Computed values

crystal; space group; case; theory; remark; result
ZnAlNO(100) surface; Pca2_1, No. 29; 13.7 Å thick film; DFT (r2SCAN); -; ionization potential 5.65 eV
HfFe4Al8; I4/mmm, No. 139; lead substitutional on aluminum (12-fold site), substituted fraction x = 1/32; DFT-PBEsol; -; "density of states within about 0.4 eV of the Fermi level 0.535 states/eV per atom; spin polarisation near the Fermi level -19.14 %; net spin moment of the cell 18.31 μB; largest spin moment on one atom 1.318 μB"
Ta4Al5; I4/mmm; -; DFT (r2SCAN); -; density of states within about 0.2 eV of the Fermi level 0.335 states/eV per atom
Mn3CoSe4; P-43m, No. 215; -; PBEsol+DMFT; not the ground state; "largest lasting moment of a d shell in the paramagnet 3.936 μB; largest instantaneous moment of a d shell 4.048 μB"
ScZrRuFe; F-43m, No. 216; -; MACE-MPA-0 (machine-learned potential); -; volume 16.5 Å³/atom
HfTi2VSe8; -; Cl substituting for Se (next to 1 Hf and 2 Ti) in a sheet, 1 in 16; N12; -; "density of states within about 0.4 eV of the Fermi level 0.438 states/eV per atom; spin polarisation near the Fermi level 54.88 %; net spin moment of the cell 3.184 μB; largest spin moment on one atom 1.309 μB"
TaWV2S8; P-6m2, No. 187; phosphorus substitutional on sulfur (site 4 of 4), substituted fraction x = 1/24; rVV10; -; "density of states within about 0.4 eV of the Fermi level 0.478 states/eV per atom; spin polarisation near the Fermi level -20.61 %; net spin moment of the cell 5.656 μB; largest spin moment on one atom 0.855 μB"
Sc5RuAl4(110) surface; P4/mmm, No. 123; 9.3 Å thick film; DFT (LDA); -; work function 3.44 eV
MgV2O4; I4_1/amd, No. 141; tantalum substitutional on magnesium, substituted fraction x = 1/4; DFT-PBEsol; not the ground state; "spin polarisation near the Fermi level 62.60 %; net spin moment of the cell 16.3 μB; largest spin moment on one atom 1.638 μB"
Nb2W2S5Se3; Pm, No. 6; antimony substitutional on selenium (site 1 of 3), substituted fraction x = 1/6; rev-vdW-DF2; -; density of states within about 0.4 eV of the Fermi level 0.512 states/eV per atom
ZrSn4S10; C2/m, No. 12; -; r2SCAN+D3(BJ); -; formation energy -0.83 eV/atom
ditungsten boride; I4/mcm, No. 140; chromium substitutional on tungsten, substituted fraction x = 1/16; DFT-PBEsol; -; density of states within about 0.4 eV of the Fermi level 0.572 states/eV per atom
YScAgCu; -; (110) thin film, thickness: approx. 10 Å; HSE12; -; calculated band gap 0.00 eV
RhCo7; Fm-3m, No. 225; manganese substitutional on rhodium, substituted fraction x = 1/4; DFT (r2SCAN); -; "lattice constant a 7.136 Å; mean distance from the doped site to its 12 nearest neighbours 2.526 Å; change in volume per atom -0.393 %"
Y2SbTe(11-20) surface; R-3m, No. 166; 6.5 Å thick film; DFT-PBEsol; -; work function 3.53 eV
Rb4Hg2O(110) surface; C2/m, No. 12; 12.3 Å thick film; DFT (LDA); -; calculated band gap 0.00 eV
Pb4CdS5; Immm; (100) surface, 8.2 Å film; hybrid DFT (HSE06); -; "mean distance to the nearest neighbour 2.631 Å; distance between the film's outermost nuclei 6.681 Å; shortest distance between two atoms 2.436 Å"
CsTlO2; R-3m; -; WC; -; "elastic constant C33 135.2 GPa; elastic constant C44 27.09 GPa; Poisson's ratio (Hill average) 0.329; longitudinal speed of sound in a polycrystal 3.740 km/s; transverse speed of sound in a polycrystal 1.889 km/s; elastic Debye temperature 239.9 K"
CaMg3Cu3; P63/m; (0001) surface, 8.4 Å film; r2SCAN+D3(BJ)-ATM; -; work function 3.52 eV
Sc2HfRu3; P-3m1, No. 164; neutral ruthenium vacancy (next to 3 Hf and 5 Sc), 36-site supercell; DFT (r2SCAN); -; "mean outward shift of the defect site's first shell of neighbours 0.002 Å; largest shift of a host atom 0.037 Å"
SbSeO; C2, No. 5; 2D slab, 3-layer-thick film; r2SCAN+D3(BJ); -; electron effective mass 0.68 m_e
ZrTiSnS6; P3m1; Sc substituting for Ti, 1 in 4; r2SCAN+D3(BJ); -; largest spin moment on one atom 0.106 μB
In4HgSe3(110) surface; Pmn2_1, No. 31; 12.0 Å thick film; DFT-PBEsol; -; ionization potential 4.25 eV
TaMoS3Te; P2/m; sheet, 3 layers; MS0; doubtful; work function 4.97 eV